Calculated properties

C7H4Cu2N6 (space group P212121)
functional: r²SCAN+rVV10
electron effective mass mn* (density of states): 18 mₑ
300 K effective density of conduction-band states NC: 2e+21 cm⁻³
energy of the next conduction band above the lowest one: 0.00 eV
hole eff. mass: 19 mₑ
hole density-of-states effective mass: 17 mₑ
effective density of states in the valence band at 300 K: 1.8e+21 cm⁻³

Zn2GeSiP4 (space group I-4)
functional: r2SCAN
electron effective mass mn* (density of states): 0.60 mₑ
300 K effective density of conduction-band states NC: 1.2e+19 cm⁻³
energy of the next conduction band above the lowest one: 0.32 eV
hole eff. mass: 0.45 mₑ
hole density-of-states effective mass: 0.70 mₑ
effective density of states in the valence band at 300 K: 1.5e+19 cm⁻³

Ag14Sn2Te9 (space group P-1)
functional: r²SCAN+rVV10
electron effective mass mn* (density of states): 0.26 mₑ
300 K effective density of conduction-band states NC: 3.3e+18 cm⁻³
energy of the next conduction band above the lowest one: 0.44 eV
hole eff. mass: 0.64 mₑ
hole density-of-states effective mass: 1.3 mₑ
effective density of states in the valence band at 300 K: 3.5e+19 cm⁻³

CH10BN3 (space group I41/amd)
functional: r²SCAN+rVV10
electron effective mass mn* (density of states): 6.9 mₑ
300 K effective density of conduction-band states NC: 4.5e+20 cm⁻³
energy of the next conduction band above the lowest one: 0.07 eV
hole eff. mass: 4.4 mₑ
hole density-of-states effective mass: 11 mₑ
effective density of states in the valence band at 300 K: 9.4e+20 cm⁻³